DFT results

* monoclinic (P21/c) HfO2 with Ca on 3.12% of the cation sites and compensating vacancies on 1.56% of the O sites, clamped to the polar phase's (111) plane at +3% biaxial strain, in its own lowest orientation, one quasi-random Hf31CaO63 cell: DFT-LDA (remark: not checked against measurements) mean static relative permittivity at constant strain 18.3, zero-frequency out-of-plane permittivity, strain-clamped, with long axis roughly 55° and twofold axis roughly 55° from the film normal and the normal in the obtuse monoclinic angle 18.8, ε∞ (mean) 5.04, smallest eigenvalue of the static εr tensor at zero strain change 15.1, intermediate principal component of the static permittivity tensor (clamped) 19.4, largest principal low-frequency dielectric constant, clamped (fixed strain) 20.5
* H-loss step CH3* → CH2* + H* on the ScSi(010) slab (Sc/Si-terminated, bulk cell edges c < a < b): harmonic transition-state theory on rev-vdW-DF2 (remark: this method missed its lab check on barriers; the program warned about an electronic state) log10 k_fwd (s⁻¹) at 200 °C -2.8, log10 k_fwd (s⁻¹) at 300 °C -0.1, log10 k_fwd (s⁻¹) at 400 °C 1.8, log10 of the reverse rate coefficient in s⁻¹ per surface site at 300 °C, for unit coverages of the reacting species 4.5
* Al2O3 in non-crystalline form, one He atom, at the bottleneck of one simulation cell, within a ring of 4 Al and 4 O, centered 1.82 Å from the nearest atom of the unperturbed glass, shortest contact He···O 1.96 Å: PBE0-D3(BJ) on r2SCAN+rVV10 geometries (remark: not checked against measurements; a learned potential made the glass) permeation barrier (highest point on the lowest-barrier path through the glass, relative to the free gas) 1.94 eV, energy barrier for diffusion along the easiest path through the glass (highest point minus lowest-energy site) 1.89 eV
* interstitial O at the Si-terminated CoSi2(111)/N-terminated WC-type TaN(0001) coincidence interface, most stable site, solute coverage 1 atom per 0.86 nm², 7:12 coincidence cell, 10.9° rotation, TaN strained -2.2% and -2.2%: DFT (r2SCAN) (remark: an idealized interface, with no sites tried inside the TaN; a lower structure may exist; the clean interface may be only metastable) solute-to-nearest-Si distance for the O solute 1.85 Å, solute-to-nearest-Co distance for the O solute 1.96 Å, Bader charge of the O solute -1.70 e, site volume of the O solute from Voronoi tessellation 10.2 Å^3
* H⁺ dissociation from aqueous [AsO2(HO2)(OH)]⁻ to form [AsO3(HO2)]²⁻, ligand, in any protonation state: peroxide: r2SCAN-D4/SMD//B3LYP-D4 with 12 explicit outer waters (remark: the same calculation in ωB97M-V/SMD missed its lab check; the method's mean absolute error on like measurements is 2.6 log units) −log Ka at 25 °C 5.9
* beta-Si3N4 (space group P63/m), interstitial Fe, charge -2, spin 1, about Cs symmetry, nucleus: Si with 4 N at 1.71 to 1.79 Å and 1 Fe at 2.35 Å, 2.35 Å from the atom with the most spin: hybrid DFT (HSE06) site spin magnetisation (Voronoi-cell integration) -0.016 electrons, Ns↑ − Ns↓ in the atom's PAW sphere -0.001 electrons, p-projected spin magnetization within the atom's PAW sphere -0.005 electrons, atomic d spin population ρd (PAW sphere) -0.004 electrons
* monoclinic ZrO2, Mn interstitial migration, path: the lowest for long-range travel along one line, charge +3: hybrid DFT (HSE06) (remark: a rival form or path lies close; the supercell may bias an open shell's anisotropy; not checked against measurements) lowest principal value of the migration dipole tensor, P_saddle − ⟨P_ground⟩ with the ground state averaged over its orientations (positive when it dilates the lattice) -1.0 eV, intermediate principal component of the activation elastic dipole, saddle point minus orientation-averaged ground state (positive if it expands the crystal) 10.1 eV, largest eigenvalue of ΔPij = Pij(saddle) − ⟨Pij(ground state)⟩ averaged over orientations (positive for lattice expansion) 20.1 eV
* TaNiB (space group Cmcm), r2SCAN structure, axes c < a < b: DFT (PBEsol) Sharvin conductance per unit area through the (111) plane 0.541 ×10¹⁵ S/m²
* wurtzite GaN (space group P6_3mc), V_{Ga}-mediated Zr_{Ga} diffusion, path: the lowest for long-range travel, charge -2: DFT (r2SCAN) (remark: a rival form or path lies close; not checked against measurements) migration energy Em at ΔV/V0 = -1.5% (hydrostatic) 2.729 eV, migration energy Em at ΔV/V0 = +1.5% (hydrostatic) 2.598 eV, activation energy for migration under -2% biaxial strain in the (001) plane 2.517 eV, activation energy for migration under +2% biaxial strain in the (001) plane 2.707 eV, activation energy for migration in the most favorable orientation, uniaxially stressed along [100] to -1% strain 2.637 eV, activation energy for migration in the most favorable orientation, uniaxially stressed along [100] to +1% strain 2.679 eV
* atomic H adsorbed on bare diamond(100), with symmetric dimers (2×1), coverage 0.99 per nm²: HSE06-D3//r2SCAN+rVV10 (remark: the same calculation in r2SCAN+rVV10 missed its lab check) binding energy to the surface (negative if bound) -4.05 eV, E(adsorbate/surface) − E(surface) − ½E(H2) -1.78 eV
* surface reaction CH2C(O)CH2O(ads) + O(ads) → CH2C(O)CHO(ads) + OH(ads) on Cu(111): harmonic transition-state theory on r2SCAN+rVV10//rev-vdW-DF2 (remark: the same calculation in rev-vdW-DF2 missed its lab check on barriers) log10(kf/s⁻¹) at 200 °C, per site at unit coverages 0.5, log10(kf/s⁻¹) at 300 °C, per site at unit coverages 2.7, log10(kf/s⁻¹) at 400 °C, per site at unit coverages 4.3, log10 of the reverse rate coefficient in s⁻¹ per surface site at 300 °C, for unit coverages of the reacting species 1.2
* substitutional chlorine on the sulfur sublattice of an unsupported 2H-WS2 monolayer at 4% tensile biaxial strain: hybrid DFT (HSE06) (remark: such sites, shapes and spins missed their lab check) total spin magnetisation (q = +1) 0.0 μB, nearest-neighbor Cl–W distance in charge state +1 2.50 Å, Bader (QTAIM) charge of the Cl atom, q = +1 -0.55 e
* amorphous In-Ga mixed oxide with a molar In-to-Ga ratio of 1:1, H atom (neighbours In at 2.21 Å (which has 5 O); nearest O at 2.60 and 2.63 Å; H at 0.843 Å) at an O vacancy holding two H (charge +1; as H2; the missing O was bonded to 3 Ga; nearest metals Ga at 1.8 Å, Ga at 2.2 Å, Ga at 2.3 Å, Ga at 3.3 Å and In at 3.4 Å): HSE06 on r2SCAN geometries (remark: not checked against measurements; a learned potential made the glass; it may ionize in a larger cell; this form is never the stable one in HSE06) ¹H isotropic hyperfine coupling constant 181 MHz, A_min(¹H) (hyperfine principal value of smallest magnitude) 173 MHz, principal ¹H hyperfine coupling constant of intermediate magnitude 174 MHz, largest-magnitude eigenvalue of the ¹H hyperfine matrix 196 MHz
* HfF4(100) surface, reaction Hf* + F* + HCl(g) → HfCl* + HF(g) at a top Hf atom (originally bonded to 6 F), surface unit cell of 1.52 nm²: rev-vdW-DF2//r2SCAN+rVV10 (remark: not checked against measurements) ligand-uptake reaction energy 0.25 eV
* isolated neutral Ne–Br diatomic system, energies in the center-of-mass system, collision at zero impact parameter, lowest state found: scalar-relativistic Hartree-Fock (remark: not checked against measurements) closest-approach distance at 1 eV 2.151 Å, closest-approach distance at 3 eV 1.833 Å, closest-approach distance at 10 eV 1.473 Å, closest-approach distance at 30 eV 1.153 Å, closest-approach distance at 100 eV 0.880 Å, closest-approach distance at 300 eV 0.668 Å
* F diffusion along the Σ5 (310)[001] symmetric tilt grain boundary in bcc Mo: DFT (r2SCAN) (remark: this method missed its lab check) total activation energy for diffusion along [001] 0.74 eV, total activation energy for diffusion along [1-30] 0.83 eV, activation energy difference relative to bulk diffusion, along the easiest direction 0.17 eV, difference between grain-boundary and bulk activation energies plus segregation energy (lowest-barrier direction) -2.20 eV
* gas-phase reaction Hf(NMe2)4(OMe2) → Hf(NMe2)4 + Me2O: PBE0-D3(BJ) (remark: not checked against measurements) bond-breaking enthalpy at 298 K 35.5 kJ/mol, reaction entropy at a temperature of 298 K and a pressure of 1 bar 184 J/(mol K)
* half-Heusler MgAuSn (space group F-43m): DFT (r2SCAN) (remark: not checked against measurements) PDOS_Sn-p(EF)/ΣPDOS(EF) 66 %
* gaseous Zr(NMe2)(OH)2, name: (dimethylamido)dihydroxozirconium: ωB97M-V without VV10//ωB97X-D3(BJ) (remark: not checked against measurements) isotropic static electronic polarizability 14.7 Å^3
* monoclinic HfO2 (space group P21/c), N on O's site next to N on O's site, charge +2, spin 1, on the O site with 3 Hf at a mean 2.08 Å and the O site with 3 Hf at a mean 2.08 Å, about C1 symmetry, nucleus: Hf with 5 O at 2.01 to 2.16 Å and 2 N at 2.22 to 2.35 Å, 2.22 Å from the atom with the most spin: hybrid DFT (HSE06) (remark: the isotropic part lacks core polarization) isotropic hyperfine coupling constant of ¹⁷⁷Hf -15.7 MHz, dipolar ¹⁷⁷Hf hyperfine coupling constant T (A∥ = a_iso + 2T) 4.79 MHz
* polar orthorhombic Hf0.5Zr0.5O2 with Ge substituting for 6.25% of the cations, on a (001) polar-phase template at -3% epitaxial strain, in its own energetically favored orientation, one Hf15Zr15Ge2O64 quasirandom configuration: HSE06 on r2SCAN+rVV10 geometries (remark: not checked against measurements) computed band gap Eg (counting any defect levels) 5.55 eV
* gaseous RuMeCl2⁺, triplet, cation of: dichloro(methyl)ruthenium: r2SCAN-D4//ωB97X-D3(BJ) (remark: the singlet is spin-contaminated, so the true gap is probably about twice this; a ground state's spin is unsure) singlet–triplet splitting ΔEST (singlet minus triplet, no ZPE) 0.32 eV
* MeSH adsorbed on bare β-Mo2N(001), non-dissociative adsorption, θ = 0.69 nm⁻²: rev-vdW-DF2 (remark: the surface is metastable, as it has a lower form; at best metastable, as a reacted form is lower in r2SCAN+rVV10) shortest S-Mo bond length between adsorbate and surface 2.51 Å
* gaseous AlMe3(NH3), name: amminetrimethylaluminium: binary-encounter-Bethe (BEB) theory on Hartree-Fock orbitals with an ωB97M-V threshold (remark: not checked against measurements) total ionization cross section at an incident electron energy of 10 eV 0.386 Å², total ionization cross section at an incident electron energy of 12 eV 1.15 Å², total ionization cross section at an incident electron energy of 15 eV 2.92 Å², total ionization cross section at an incident electron energy of 20 eV 6.60 Å², total ionization cross section at an incident electron energy of 30 eV 11.6 Å², total ionization cross section at an incident electron energy of 50 eV 15.4 Å²
* amorphous SiO2 with 4.1×10¹⁴ OH/cm², reaction O-H* + Zr(NMe2)4 → O-Zr(NMe2)3* + HNMe2 (with further changes of bonds; Zr(NMe2)4 = tetrakis(dimethylamido)zirconium), 1.45 nm² surface unit cell, gas-phase pressure of 10 Pa: transition-state theory on r2SCAN+rVV10 (remark: this method missed its lab check on sticking probabilities; an upper limit; no saddle was found; one patch of a glass that a learned potential made; other bonds change too; the slab has a lower form) log10 of the net rate per site in s⁻¹ at 150 °C, for this reaction in the absence of competing ones 4.2, log10 of the net rate per site in s⁻¹ at 250 °C, for this reaction in the absence of competing ones 4.1, log10 of the net rate per site in s⁻¹ at 350 °C, for this reaction in the absence of competing ones 4.1, log10 of the net rate per site in s⁻¹ at 450 °C, for this reaction in the absence of competing ones 4.1
* wurtzite-structure AlN containing 8.33 at.% beryllium and 8.33 at.% germanium relative to total cations, zero stress, one Al40Be4Ge4N48 special quasirandom structure (SQS), single-domain: DFT-LDA (remark: not checked against measurements) elastic stiffness C11 392 GPa, elastic stiffness C12 139 GPa, elastic stiffness C13 110 GPa, elastic stiffness C33 365 GPa, elastic stiffness C44 114 GPa
* CH3CCH(ads) on HfN(100) with Hf/N termination: rev-vdW-DF2 (remark: this method missed its lab check on binding energies; the program warned about an electronic state) ΔG_ads (harmonic approximation, 200 °C, 10 Pa) -0.44 eV, ΔG_ads (harmonic approximation, 300 °C, 10 Pa) -0.19 eV, ΔG_ads (harmonic approximation, 400 °C, 10 Pa) 0.06 eV
* the reaction AlH2(CH2CHCH2)* → AlH2* + CH2CHCH2* on Al/Ir-terminated IrAl(110): RPBE//rev-vdW-DF2 (remark: this method puts whole depositions too far uphill; a bond is so stretched that an adsorbate may be little more than its pieces) reaction energy at infinite separation of the adsorbed species -0.04 eV
* gas-phase formation of GeH3Cl and SiH3Cl from GeH4 and SiH2Cl2 via ligand exchange: ωB97X-D3(BJ) activation entropy ΔS‡ at 298 K and 1 bar for the singlet pathway from isolated reactants -128.7 J/(mol K), zero-point energy correction to the activation enthalpy from separated reactants (singlet pathway) 5.6 kJ/mol
* InGaZnO4 (amorphous, low density, 4.75 g/cm³), Zn atom (bonded to 4 O; 2.97 Å from the defect) at interstitial H (charge +1; as a hydroxyl; nearest metals Ga at 2.6 Å, In at 2.8 Å, Ga at 2.9 Å, Zn at 3.0 Å and Zn at 3.4 Å): HSE06 on r2SCAN geometries (remark: such values missed their lab check; a learned potential made the glass) C_Q (e²qQ/h) of ⁶⁷Zn 33.1 MHz
* monoclinic Ga2O3, C_{O} defect, 3-fold Ga-coordinated O site, mean distance 1.91 Å, total magnetic moment 0 μB for q = +2 and 1 μB for q = +1, metastable configuration for q = +1: hybrid DFT (HSE06) (remark: one charge is never the lowest (negative U); such values missed their lab check) energy released on relaxing charge state +2 from the equilibrium geometry of charge state +1 to its own 1.39 eV, Huang–Rhys factor on the q = +2 potential energy surface, starting from the q = +1 structure 36, effective phonon energy ħΩ in charge state +2, along the +2/+1 configuration coordinate 34 meV, energy released on relaxing charge state +1 from the equilibrium geometry of charge state +2 to its own 1.29 eV, Huang–Rhys factor on the q = +1 potential energy surface, starting from the q = +2 structure 35, effective phonon energy ħΩ in charge state +1, along the +2/+1 configuration coordinate 31 meV
* amorphous Ga-Zn mixed oxide with a molar Ga-to-Zn ratio of 1:5, O atom (bonded to 1 Ga and 2 Zn; 3.76 Å from the defect) at interstitial H (charge -1; as H on metal; nearest metals Zn at 1.6 Å, Zn at 1.7 Å, Zn at 3.2 Å, Zn at 3.2 Å and Zn at 3.2 Å): DFT (r2SCAN) (remark: such values missed their lab check; a learned potential made the glass; usually not the lowest form at this charge) ¹⁷O quadrupole coupling constant (C_Q) 4.66 MHz, η (EFG) 0.55